Calculated properties

crystal & space group & case & functional & remark & result \\
\hline
VCrB2 & Amm2 & under an applied pressure of 5 GPa & r2SCAN & - & cell volume per atom 8.4 Å^3/atom \\
Li4Cl3Br & Pm-3m & - & MACE-MPA-0+D3(BJ) (machine-learned potential) & - & formation enthalpy -1.97 eV/atom \\
Ca3PdAg2 & P4/mmm & - & LDA & - & cell volume per atom 21.9 Å^3/atom \\
Sr4Br3Cl5 & Pm & - & LDA & - & calculated bandgap energy 4.54 eV \\
CuAgIn4 & P4/mmm & - & SevenNet-l3i5 (machine-learned potential) & without LO-TO splitting & highest phonon wavenumber at q = 0 (without LO–TO splitting) 137 cm^-1 \\
Ca2IrCuN2 & Pmmm & - & WC & - & density of states within about 0.2 eV of the Fermi energy 0.310 states/eV per atom \\
AlBN2 & P-4m2 & at 5 GPa & r2SCAN & - & cell volume per atom 7.9 Å^3/atom \\
FeAl2Si & P63/mmc & - & HSE06 & without LO-TO splitting & highest phonon wavenumber at q = 0 (without LO–TO splitting) 422 cm^-1 \\